First-principles data

## the gas-phase dissociation SnF3⁻ → SnF2 + F⁻
ωB97M-V//ωB97X-D3(BJ) results
remark: not checked against measurements
E$_{diss}$ at 0 K: 3.37 eV

## gas-phase reaction SiMe3(NC4H8) + NH3 → SiMe2(NH2)(NC4H8) + CH4, NC4H8: pyrrolidino
transition-state theory on ωB97M-V//PBE0-D3(BJ) results
remark: not checked against measurements; the barrier from the reactants' complex may be much higher
lg(k′/s⁻¹) at 200 °C and 100 Pa coreactant partial pressure, pseudo-first-order: -21.1
lg(k′/s⁻¹) at 300 °C and 100 Pa coreactant partial pressure, pseudo-first-order: -17.0
lg(k′/s⁻¹) at 400 °C and 100 Pa coreactant partial pressure, pseudo-first-order: -14.2